Calculated properties

compound; case; functional; remark; intensity-weighted harmonic frequency ΣI_iω_i/ΣI_i [1/cm]
Q³ α-cristobalite SiO2(101) surface (4.9 SiOH nm⁻²); "band of the Si-O stretch of OH bonded to Si (mixed with the motion of the slab's own bonds; the lower in wavenumber of 2 such; 2 modes per cell) at the reacting site after the step O-H* + SiMe3(OMe) → O-SiMe2(OMe)* + CH4, 1.6 nm² surface cell"; rev-vdW-DF2; "such values missed their lab check in r2SCAN+rVV10; the product may have lower forms"; 905